## amorphous Al73Hf27 oxynitride with 47% N
r2SCAN+rVV10 results
remark: a learned potential made the glass
mass density: 5.440 g/cm³
Young's modulus (Y): 171 GPa
average coordination number of the cations: 4.65
average distance between bonded atoms: 1.947 Å
formation energy per atom: -2.39 eV per atom

## a-Ge6Te59Se35
r2SCAN+rVV10 results
remark: a learned potential made the glass
mass density: 5.242 g/cm³
Young's modulus (Y): 16.8 GPa
average coordination number: 2.29
average distance between bonded atoms: 2.644 Å
formation energy per atom: 0.0586 eV per atom

## a-Al0.9Sc0.1O0.965N0.357
r2SCAN+rVV10 results
remark: a learned potential made the glass
mass density: 3.205 g/cm³
Young's modulus (Y): 172 GPa
average coordination number of the cations: 4.48
average distance between bonded atoms: 1.871 Å
formation energy per atom: -2.72 eV per atom

## amorphous Zr56Hf17Si17Y10 oxide
r2SCAN+rVV10 results
remark: a learned potential made the glass
mass density: 5.563 g/cm³
Young's modulus (Y): 126 GPa
average coordination number of the cations: 5.96
average distance between bonded atoms: 2.091 Å
formation energy per atom: -3.57 eV per atom

## a-Ge34Sb15Te51
r2SCAN+rVV10 results
remark: a learned potential made the glass
mass density: 5.653 g/cm³
Young's modulus (Y): 26.8 GPa
average coordination number: 2.92
average distance between bonded atoms: 2.763 Å
formation energy per atom: 0.0478 eV per atom

## amorphous Al44Ti33Si17La6 oxide
r2SCAN+rVV10 results
remark: a learned potential made the glass
mass density: 3.532 g/cm³
Young's modulus (Y): 115 GPa
average coordination number of the cations: 4.94
average distance between bonded atoms: 1.894 Å
formation energy per atom: -3.23 eV per atom

## amorphous Zn59In26Sn9Ga6 oxide
r2SCAN+rVV10 results
remark: a learned potential made the glass
mass density: 6.120 g/cm³
Young's modulus (Y): 97.6 GPa
average coordination number of the cations: 4.71
average distance between bonded atoms: 2.040 Å
formation energy per atom: -1.66 eV per atom

## amorphous 27.7Ta2O5-26.2Y2O3-46.2HfO2 (mol%)
r2SCAN+rVV10 results
remark: a learned potential made the glass
mass density: 7.661 g/cm³
Young's modulus (Y): 121 GPa
average coordination number of the cations: 6.34
average distance between bonded atoms: 2.142 Å
formation energy per atom: -3.53 eV per atom

## a-Zr67N23B10
r2SCAN meta-GGA results
remark: a learned potential made the glass
mass density: 6.339 g/cm³
average coordination number: 10.6
average distance between bonded atoms: 2.876 Å
formation energy per atom: -0.821 eV per atom

## a-Al0.44Si0.34La0.15Hf0.07O0.749N0.638
r2SCAN+rVV10 results
remark: a learned potential made the glass
mass density: 4.293 g/cm³
Young's modulus (Y): 150 GPa
average coordination number of the cations: 4.70
average distance between bonded atoms: 1.992 Å
formation energy per atom: -2.35 eV per atom

## a-Sb27Ge18Te55
r2SCAN+rVV10 results
remark: a learned potential made the glass
mass density: 5.754 g/cm³
Young's modulus (Y): 21.3 GPa
average coordination number: 2.77
average distance between bonded atoms: 2.825 Å
formation energy per atom: 0.0306 eV per atom

## amorphous W72Si28 alloy
r2SCAN meta-GGA results
remark: a learned potential made the glass
mass density: 15.27 g/cm³
average coordination number: 12.5
average distance between bonded atoms: 2.806 Å
formation energy per atom: 0.157 eV per atom